Simulation summary

We ran r2SCAN+rVV10//rev-vdW-DF2 on the reaction N2O* → NO* + N* on Ir(111) precovered with 9.7 O per nm² (1.03 nm² cell) (remark: the same calculation in rev-vdW-DF2 missed its lab check on clean surfaces' barriers; the layer rearranges into a higher form than its reference, and a lower one may exist; the search may have missed a lower arrangement of the layer) and found that its forward activation barrier from the adsorbed reactant is 1.40 eV, its activation energy of the reverse reaction from the separately adsorbed products is 0.88 eV and its E<sub>a</sub>,app (from the gas-phase reactant) is 1.10 eV.
We ran LAK on r2SCAN geometries on an O atom (bonded to 2 Ga and 1 Zn at 1.81 to 2.08 Å) in amorphous Ga-Zn mixed oxide with a molar Ga-to-Zn ratio of 5:1 (defect-free, quenched sample 6) (remark: such values missed their lab check; a learned potential made the glass) and found that its electric quadrupole coupling constant C_Q of the O-17 nucleus is 4.31 MHz.
When an additional O atom in a-TiB<sub>2</sub> (in one cell, at the highest saddle of the easiest endless path, with nearby atoms B 1.75, Ti 2.00, Ti 2.02, Ti 2.02 Å away, without zero-point energy) is calculated with r2SCAN (remark: not checked against measurements; for H in metallic glasses such barriers are mostly above the measured ones; a learned potential made the glass), the permeation activation energy (per atom, referenced to gas-phase triplet O<sub>2</sub>) is -0.69 eV and the E<sub>a</sub>,diff is 3.24 eV.
When an O atom (bonded to 2 In and 2 Zn; 3.81 Å from the defect) (the lower in coupling of 2 such) at interstitial H (charge -1; as a hydroxyl; nearest metals In at 2.6 Å, In at 2.7 Å, In at 3.2 Å, In at 3.2 Å and In at 3.4 Å) in amorphous In-Zn oxide (In:Zn = 1:1) is calculated with r2SCAN (remark: such values missed their lab check; a learned potential made the glass; it may ionize in a larger cell; metals trap two of the electrons, and in HSE06 such forms are almost never as stable as charge +1), the electric quadrupole coupling constant C_Q of the O-17 nucleus is -3.30 MHz and the electric-field-gradient (EFG) asymmetry η is 0.41.
We ran ωB97X-D3(BJ) on the transition state of the gas-phase ligand exchange MoHCp(CO)3 + SiH2Cl2 → MoCpCl(CO)3 + SiH3Cl (singlet path) and found that its breaking molybdenum–hydrogen bond distance is 2.14 angstrom, its Mayer bond order (MBO) of the Mo–H bond being broken is 0.22, its breaking silicon–chlorine bond distance is 2.41 angstrom, its Mayer bond order (MBO) of the Si–Cl bond being broken is 0.56, its forming Mo–Cl bond length is 3.06 angstrom and its Mayer bond order of the forming Mo-Cl bond is 0.36.
We ran LAK on r2SCAN geometries on a Zn atom (bonded to 4 O; 3.73 Å from the defect) at an O vacancy holding one H (charge +1; as H on metal; the missing O was bonded to 2 In, 1 Ga and 1 Zn; nearest metals Ga at 1.7 Å, In at 2.2 Å, In at 2.5 Å, Zn at 2.5 Å and Ga at 3.2 Å) in a-InGaZnO (In:Ga:Zn = 2:1:3) (remark: such values missed their lab check; a learned potential made the glass) and found that its nuclear quadrupole coupling constant C_Q of ⁶⁷Zn is 21.5 MHz.
We ran optB88-vdW//rev-vdW-DF2 on the reaction Al(C2H5)(Cp)* → Al(C2H5)* + (Cp)* on Al/Cu-terminated θ-CuAl2(101) (remark: this method puts whole depositions too far uphill) and found that its ΔE of reaction with adsorbates at infinite separation is 0.00 eV.
When the product complex of the gas-phase protolysis NbCp(CO)4 + HCOOH → Nb(HCOO)(CO)4 + CpH (singlet) is calculated with r2SCAN-D4//ωB97X-D3(BJ) (remark: not checked against measurements), the enthalpy change from the free reactants at 298 K is 89.5 kJ mol⁻¹.